1. reaction Si(CH3)3(OC(CF3)(CHC(CF3)(O)))* → hfac* + Si(CH3)3* on Ru(0001), hfac: hexafluoroacetylacetonate: rev-vdW-DF2 (remark: this method missed its lab check) ETS − EIS, with the adsorbed reactant as initial state 0.92 eV, Ea,app (from the gas-phase reactant) -1.87 eV